DFT results

When Ni2Pd3 (space group C2/c) is calculated with r2SCAN meta-GGA, the theoretical density is 10.78 g/cc, the decomposition energy ΔEd (compound minus competing phases) is 47 meV atom⁻¹, the E_coh is 4.29 eV/atom and the DOS at EF is 0.87 per eV per atom.

When LuPa₃N₄ (space group R3̄m, rhombohedral) is calculated with r2SCAN meta-GGA, the K0 is 216 GPa.